Computed values

At the r²SCAN level, Ni4GeSb [Cmcm] shows an unscreened Drude plasma frequency ħω_p of 3.54 eV, an unscreened plasma energy (minimum over polarisation directions) of 2.98 eV, an energy of the lowest plasmon mode of 17.48 eV, a quasi-static Q_LSPR (−ε1/ε2) at 633 nm of 0.51, a solar energy absorption of an opaque layer of 39 % and a VLT (10 nm film) of 31 %.

At the r²SCAN level, Cu4Mg3Sc [P4/mmm] shows an unscreened Drude plasma frequency ħω_p of 6.13 eV, an unscreened plasma energy (minimum over polarisation directions) of 5.99 eV, an energy of the lowest plasmon mode of 12.62 eV, a quasi-static Q_LSPR (−ε1/ε2) at 633 nm of 0.89, a solar energy absorption of an opaque layer of 27 % and a VLT (10 nm film) of 33 %.

At the r2SCAN+rVV10 level, TaNiSe5 [Cmcm] shows an unscreened Drude plasma frequency ħω_p of 3.05 eV, an unscreened plasma energy (minimum over polarisation directions) of 0.76 eV, an energy of the lowest plasmon mode of 20.58 eV, a solar energy absorption of an opaque layer of 52 %, a VLT (10 nm film) of 37 % and a width of the energy range where the principal components of Re ε differ in sign of 0.66 eV.

At the r2SCAN+U level, Cu2TaF8 [P-3m1] shows an unscreened Drude plasma frequency ħω_p of 1.33 eV, an unscreened plasma energy (minimum over polarisation directions) of 0.27 eV, an energy of the lowest plasmon mode of 1.38 eV, a threshold photon energy ħω_ib for interband absorption of 6.60 eV, a width of the transparency window above the plasmon of 5.22 eV and a solar energy absorption of an opaque layer of 87 %.

According to r²SCAN, AuY2Si [Amm2] has an unscreened Drude plasma frequency ħω_p of 2.73 eV, an unscreened plasma energy (minimum over polarisation directions) of 1.88 eV, an energy of the lowest plasmon mode of 13.54 eV, a solar energy absorption of an opaque layer of 50 %, a VLT (10 nm film) of 27 % and a width of the energy range where the principal components of Re ε differ in sign of 0.00 eV.

At the r²SCAN level, ScSi3 [Cmcm] shows an unscreened Drude plasma frequency ħω_p of 5.42 eV, an unscreened plasma energy (minimum over polarisation directions) of 3.57 eV, an energy of the lowest plasmon mode of 17.52 eV, a quasi-static Q_LSPR (−ε1/ε2) at 633 nm of 0.03, a solar energy absorption of an opaque layer of 38 % and a VLT (10 nm film) of 18 %.

According to r²SCAN, Cu4Zr2YGe4 [Immm] has an unscreened Drude plasma frequency ħω_p of 3.18 eV, an unscreened plasma energy (minimum over polarisation directions) of 2.56 eV, an energy of the lowest plasmon mode of 16.41 eV, a solar energy absorption of an opaque layer of 48 %, a VLT (10 nm film) of 21 % and a width of the energy range where the principal components of Re ε differ in sign of 0.00 eV.

At the r²SCAN level, Li4Sm3Ge4 [Immm] shows an unscreened Drude plasma frequency ħω_p of 2.77 eV, an unscreened plasma energy (minimum over polarisation directions) of 2.21 eV, an energy of the lowest plasmon mode of 14.48 eV, a solar energy absorption of an opaque layer of 54 %, a VLT (10 nm film) of 29 % and a width of the energy range where the principal components of Re ε differ in sign of 0.00 eV.

At the r²SCAN level, La3Ca3Ge4 [Amm2] shows an unscreened Drude plasma frequency ħω_p of 1.58 eV, an unscreened plasma energy (minimum over polarisation directions) of 0.97 eV, an energy of the lowest plasmon mode of 12.95 eV, a solar energy absorption of an opaque layer of 54 %, a VLT (10 nm film) of 26 % and a width of the energy range where the principal components of Re ε differ in sign of 0.00 eV.

According to r²SCAN, Au3Yb5 [I4/mcm] has an unscreened Drude plasma frequency ħω_p of 2.29 eV, an unscreened plasma energy (minimum over polarisation directions) of 2.08 eV, an energy of the lowest plasmon mode of 9.26 eV, a quasi-static Q_LSPR (−ε1/ε2) at 633 nm of 0.50, a solar energy absorption of an opaque layer of 35 % and a VLT (10 nm film) of 29 %.

According to r²SCAN, Zn3V2 [I4/mmm] has an unscreened Drude plasma frequency ħω_p of 3.66 eV, an energy of the lowest plasmon mode of 15.44 eV, a solar energy absorption of an opaque layer of 45 %, a VLT (10 nm film) of 15 % and a ⟨ε2^inter⟩ (800–2500 nm) of 23.

According to r²SCAN, Pt12ScY3 [P4/mmm] has an unscreened Drude plasma frequency ħω_p of 4.40 eV, an unscreened plasma energy (minimum over polarisation directions) of 3.98 eV, an energy of the lowest plasmon mode of 12.74 eV, a solar energy absorption of an opaque layer of 44 %, a VLT (10 nm film) of 11 % and a width of the energy range where the principal components of Re ε differ in sign of 0.00 eV.

At the r²SCAN level, SnIn2Ca3 [Cmmm] shows an unscreened Drude plasma frequency ħω_p of 4.25 eV, an unscreened plasma energy (minimum over polarisation directions) of 3.04 eV, an energy of the lowest plasmon mode of 11.36 eV, a quasi-static Q_LSPR (−ε1/ε2) at 633 nm of 0.92, a solar energy absorption of an opaque layer of 32 % and a VLT (10 nm film) of 37 %.

According to r²SCAN, Ir2Mg2La [I4/mmm] has an unscreened Drude plasma frequency ħω_p of 3.92 eV, an unscreened plasma energy (minimum over polarisation directions) of 2.77 eV, an energy of the lowest plasmon mode of 10.02 eV, a solar energy absorption of an opaque layer of 43 %, a VLT (10 nm film) of 17 % and a width of the energy range where the principal components of Re ε differ in sign of 0.00 eV.

According to r²SCAN, RhNdSi2 [Cmcm] has an unscreened Drude plasma frequency ħω_p of 4.92 eV, an unscreened plasma energy (minimum over polarisation directions) of 2.99 eV, an energy of the lowest plasmon mode of 16.29 eV, a solar energy absorption of an opaque layer of 44 %, a VLT (10 nm film) of 32 % and a width of the energy range where the principal components of Re ε differ in sign of 0.00 eV.

According to r²SCAN, SnPd15Mg4 [P4/mmm] has an unscreened Drude plasma frequency ħω_p of 4.09 eV, an unscreened plasma energy (minimum over polarisation directions) of 3.62 eV, a quasi-static Q_LSPR (−ε1/ε2) at 633 nm of 0.26, a solar energy absorption of an opaque layer of 33 %, a VLT (10 nm film) of 23 % and a width of the energy range where the principal components of Re ε differ in sign of 0.00 eV.

According to r²SCAN, Zn4Pt4Ca3 [Immm] has an unscreened Drude plasma frequency ħω_p of 4.25 eV, an unscreened plasma energy (minimum over polarisation directions) of 3.76 eV, an energy of the lowest plasmon mode of 6.78 eV, a quasi-static Q_LSPR (−ε1/ε2) at 633 nm of 0.35, a solar energy absorption of an opaque layer of 40 % and a VLT (10 nm film) of 29 %.

According to r²SCAN, BaNiRuAs2 [I-4m2] has an unscreened Drude plasma frequency ħω_p of 3.74 eV, an unscreened plasma energy (minimum over polarisation directions) of 2.96 eV, an energy of the lowest plasmon mode of 13.04 eV, a quasi-static Q_LSPR (−ε1/ε2) at 633 nm of 0.05, a solar energy absorption of an opaque layer of 52 % and a VLT (10 nm film) of 42 %.

According to r²SCAN, Ir2ZnIn [Fm-3m] has an unscreened Drude plasma frequency ħω_p of 6.47 eV, an energy of the lowest plasmon mode of 18.45 eV, a solar energy absorption of an opaque layer of 41 %, a VLT (10 nm film) of 28 % and a ⟨ε2^inter⟩ (800–2500 nm) of 13.

According to r2SCAN+rVV10, BiInZn [F-43m] has an unscreened Drude plasma frequency ħω_p of 2.77 eV, an energy of the lowest plasmon mode of 11.70 eV, a quasi-static Q_LSPR (−ε1/ε2) at 633 nm of 0.64, a solar energy absorption of an opaque layer of 21 %, a VLT (10 nm film) of 19 % and a ⟨ε2^inter⟩ (800–2500 nm) of 117.

According to r²SCAN, VMnFe4Si2 [R-3m] has an unscreened Drude plasma frequency ħω_p of 1.93 eV, an unscreened plasma energy (minimum over polarisation directions) of 1.25 eV, an energy of the lowest plasmon mode of 22.11 eV, a solar energy absorption of an opaque layer of 45 %, a VLT (10 nm film) of 12 % and a width of the energy range where the principal components of Re ε differ in sign of 0.00 eV.

According to r²SCAN, Sc3RuZn2 [Cmmm] has an unscreened Drude plasma frequency ħω_p of 3.64 eV, an unscreened plasma energy (minimum over polarisation directions) of 2.70 eV, an energy of the lowest plasmon mode of 13.36 eV, a solar energy absorption of an opaque layer of 46 %, a VLT (10 nm film) of 25 % and a width of the energy range where the principal components of Re ε differ in sign of 0.00 eV.

According to r²SCAN, SnRh2Ba [Pmmn] has an unscreened Drude plasma frequency ħω_p of 3.05 eV, an unscreened plasma energy (minimum over polarisation directions) of 1.44 eV, an energy of the lowest plasmon mode of 10.18 eV, a solar energy absorption of an opaque layer of 46 %, a VLT (10 nm film) of 30 % and a width of the energy range where the principal components of Re ε differ in sign of 0.00 eV.

At the r²SCAN level, GaIn2Ni2 [Immm] shows an unscreened Drude plasma frequency ħω_p of 6.53 eV, an unscreened plasma energy (minimum over polarisation directions) of 5.44 eV, an energy of the lowest plasmon mode of 13.64 eV, a quasi-static Q_LSPR (−ε1/ε2) at 633 nm of 0.04, a solar energy absorption of an opaque layer of 40 % and a VLT (10 nm film) of 29 %.

At the r²SCAN level, Pt3InO6 [Cmmm] shows an unscreened Drude plasma frequency ħω_p of 2.17 eV, an unscreened plasma energy (minimum over polarisation directions) of 1.08 eV, a solar energy absorption of an opaque layer of 69 %, a VLT (10 nm film) of 48 %, a width of the energy range where the principal components of Re ε differ in sign of 0.42 eV and a ⟨ε2^inter⟩ (800–2500 nm) of 0.93.

At the r²SCAN level, ordered BaIn0.5Ga1.5Sn2 [P-4m2] shows an unscreened Drude plasma frequency ħω_p of 5.22 eV, an unscreened plasma energy (minimum over polarisation directions) of 1.41 eV, an energy of the lowest plasmon mode of 11.25 eV, a solar energy absorption of an opaque layer of 37 %, a VLT (10 nm film) of 16 % and a width of the energy range where the principal components of Re ε differ in sign of 0.43 eV.

At the r2SCAN+rVV10 level, Sn3SbTe2 [I4mm] shows an unscreened Drude plasma frequency ħω_p of 4.07 eV, an unscreened plasma energy (minimum over polarisation directions) of 3.09 eV, an energy of the lowest plasmon mode of 14.83 eV, a quasi-static Q_LSPR (−ε1/ε2) at 633 nm of 0.77, a solar energy absorption of an opaque layer of 28 % and a VLT (10 nm film) of 14 %.

At the r²SCAN level, CuPtZrSi2 [I-4m2] shows an unscreened Drude plasma frequency ħω_p of 4.15 eV, an unscreened plasma energy (minimum over polarisation directions) of 4.05 eV, an energy of the lowest plasmon mode of 19.38 eV, a solar energy absorption of an opaque layer of 45 %, a VLT (10 nm film) of 20 % and a width of the energy range where the principal components of Re ε differ in sign of 0.00 eV.

According to r²SCAN, AgCu2La [R-3m] has an unscreened Drude plasma frequency ħω_p of 4.53 eV, an unscreened plasma energy (minimum over polarisation directions) of 2.95 eV, an energy of the lowest plasmon mode of 9.94 eV, a quasi-static Q_LSPR (−ε1/ε2) at 633 nm of 0.43, a solar energy absorption of an opaque layer of 39 % and a VLT (10 nm film) of 38 %.

At the r²SCAN level, Hf2AgZn6 [P6/mmm] shows an unscreened Drude plasma frequency ħω_p of 4.33 eV, an unscreened plasma energy (minimum over polarisation directions) of 3.47 eV, an energy of the lowest plasmon mode of 14.63 eV, a quasi-static Q_LSPR (−ε1/ε2) at 633 nm of 0.02, a solar energy absorption of an opaque layer of 42 % and a VLT (10 nm film) of 24 %.

According to r²SCAN, InZn6Ca2 [P-3m1] has an unscreened Drude plasma frequency ħω_p of 5.26 eV, an unscreened plasma energy (minimum over polarisation directions) of 5.21 eV, an energy of the lowest plasmon mode of 11.78 eV, a quasi-static Q_LSPR (−ε1/ε2) at 633 nm of 1.2, a solar energy absorption of an opaque layer of 24 % and a VLT (10 nm film) of 25 %.

At the r²SCAN level, BiPd2Y5 [I4/mcm] shows an unscreened Drude plasma frequency ħω_p of 1.90 eV, an energy of the lowest plasmon mode of 12.79 eV, a quasi-static Q_LSPR (−ε1/ε2) at 633 nm of 0.28, a solar energy absorption of an opaque layer of 47 %, a VLT (10 nm film) of 42 % and a width of the energy range where the principal components of Re ε differ in sign of 0.00 eV.